Calculated properties

Task: estimate the hybrid DFT (HSE06) result for arsenic vacancy near the Al₂O₃/In₀.₅Ga₀.₅As(110) interface (0.6 Å into the In0.5Ga0.5As from interface 1, the upper (110) face of In0.5Ga0.5As against Al2O3, at a site bonded to 1 Al + 2 Ga + 1 In) (remark: one site in one model; a metastable level; includes a wider rearrangement of the stack; not converged with the cell's size; this method missed its lab check).
Answer: transition level above valence band of In0.5Ga0.5As (0/-1) 0.18 eV, transition level below conduction band of In0.5Ga0.5As (0/-1) 0.34 eV, transition level above valence band of amorphous Al2O3 (0/-1) 4.28 eV and transition level below conduction band of amorphous Al2O3 (0/-1) 1.15 eV